Simulation summary

WC predicts that LiCu2BiS4 (I-42m, No. 121) has a near-Fermi-level density of states (DOS, window half-width ≈ 0.2 eV) of 0.444 states/eV per atom. DFT-HSE06 gives ZnHfPtPd (F-43m, No. 216) (lattice fixed to that of MgHfPtPd) a near-Fermi-level density of states (DOS, window half-width ≈ 0.2 eV) of 0.429 states/eV per atom and a Fermi-surface average of v_F of 7.153 10⁵ m/s. HISS predicts that LaNiIn2Si (Imm2) has a near-Fermi-level density of states (DOS, window half-width ≈ 0.2 eV) of 0.189 states/eV per atom. DFT (LDA) gives MgScAu2 (Fm-3m, No. 225) a near-Fermi-level density of states (DOS, window half-width ≈ 0.2 eV) of 0.496 states/eV per atom and a Fermi-surface average of v_F of 7.463 10⁵ m/s.